Calculated properties

| Crystal | Symmetry | Functional | Result |
|---|---|---|---|
| Zr2VRh | P4/mmm, No. 123 | r²SCAN | interband ε2 (0.5 eV) 75; interband ε2 (0.75 eV) 57; interband ε2 (1 eV) 34; interband ε2 (1.25 eV) 30; interband ε2 (1.5 eV) 30; interband ε2 (2 eV) 22 |
| Mg4In4Sn | I4/mmm, No. 139 | r²SCAN | interband ε2 (0.5 eV) 136; interband ε2 (0.75 eV) 73; interband ε2 (1 eV) 62; interband ε2 (1.25 eV) 55; interband ε2 (1.5 eV) 38; interband ε2 (2 eV) 25 |
| YMgPdAu | F-43m, No. 216 | r²SCAN | interband ε2 (3 eV) 5.4; interband ε2 (5 eV) 5.7 |
| ZrAl2B6 | P6/mmm, No. 191 | r²SCAN | interband ε2 (3 eV) 11; interband ε2 (5 eV) 12 |
| Mg3Pt12Si | P4/mmm, No. 123 | r²SCAN | interband ε2 (0.5 eV) 56; interband ε2 (0.75 eV) 48; interband ε2 (1 eV) 37; interband ε2 (1.25 eV) 31; interband ε2 (1.5 eV) 31; interband ε2 (2 eV) 36 |
| LaRh3BAs | Cmcm, No. 63 | r²SCAN | interband ε2 (0.5 eV) 31; interband ε2 (0.75 eV) 28; interband ε2 (1 eV) 24; interband ε2 (1.25 eV) 22; interband ε2 (1.5 eV) 18; interband ε2 (2 eV) 18 |
| Y2Co3Ni | R-3m, No. 166 | r²SCAN | interband ε2 (0.5 eV) 47; interband ε2 (0.75 eV) 53; interband ε2 (1 eV) 53; interband ε2 (1.25 eV) 43; interband ε2 (1.5 eV) 32; interband ε2 (2 eV) 20 |
| SnNb3O6 | P63/mcm, No. 193 | r²SCAN | interband ε2 (3 eV) 5.7; interband ε2 (5 eV) 7.0 |
| Ba2MgAg6Zn | C2/m | r²SCAN | interband ε2 (0.5 eV) 77; interband ε2 (0.75 eV) 45; interband ε2 (1 eV) 41; interband ε2 (1.25 eV) 30; interband ε2 (1.5 eV) 22; interband ε2 (2 eV) 12 |
| Pd3Zn | Pm-3m, No. 221 | r²SCAN | interband ε2 (0.5 eV) 80; interband ε2 (0.75 eV) 59; interband ε2 (1 eV) 23; interband ε2 (1.25 eV) 17; interband ε2 (1.5 eV) 17; interband ε2 (2 eV) 18 |
| CaPd5In7 | Imm2, No. 44 | r²SCAN | interband ε2 (3 eV) 11; interband ε2 (5 eV) 6.3 |
| Mg14CuSn | P-6m2 | r²SCAN | interband ε2 (3 eV) 4.3; interband ε2 (5 eV) 0.90 |